Compound, Space group, Functional, Mean interatomic distance between zinc and its 2 nearest neighbouring atoms [Å], Mean interatomic distance between cadmium and its 2 nearest neighbouring atoms [Å]
Rb₄ZnCdPbSn, "Cm, No. 8", DFT-PBEsol, 2.633, 2.777
La₄Co₂Zn₂Cd, "P2/m, No. 10", DFT-r2SCAN, 2.870, 3.067